Computed values

formula	symmetry	case	method	remark	result
Ba3Sn2O7	I4/mmm	point defect Bi_Sn, 1 of 4 replaced	MS1	-	calculated gap between filled and empty levels 0.000 eV
Hf5Si4	P-31m	neutral Hf vacancy (8-fold site), 54-atom cell, Si-rich	rMS-RPBEl	doubtful: it includes the strain energy of another functional's geometry	formation energy 1.68 eV
rock-salt YN	Fm-3m	V substituting for Y, 1 in 16	r²SCAN	-	lattice constant a 4.862 Å; mean distance from the doped site to its 6 nearest neighbours 2.330 Å; change in volume per atom -2.063 %
ScRu2P2	I4/mmm	-	r²SCAN	-	lattice constant a 3.989 Å; lattice constant c 9.221 Å; density 6.994 g/cm³; mean distance to the nearest neighbour 2.434 Å; shortest distance between two atoms 2.249 Å
Ba2TeH2	I4/mmm	-	GGA-PBEsol	-	shear modulus (Hill average) 18.26 GPa; Young's modulus (Hill average) 46.45 GPa; elastic constant C11 73.03 GPa; elastic constant C12 16.18 GPa; elastic constant C13 22.80 GPa; elastic constant C33 42.51 GPa
Fe5Co	P-3m1	-	PBEsol+DMFT	-	largest lasting moment of a d shell in the paramagnet 0.486 μB; largest instantaneous moment of a d shell 1.894 μB
delafossite LaCuO2	-	point defect Te_Cu, 12.5% Te substitution	r²SCAN+rVV10	-	net spin moment of the cell 1 μB; largest spin moment on one atom 0.161 μB
L12 PdCu3	Pm-3m	Cr substituting for Cu, 1 in 24	r²SCAN	-	density of states within about 0.4 eV of the Fermi level 0.366 states/eV per atom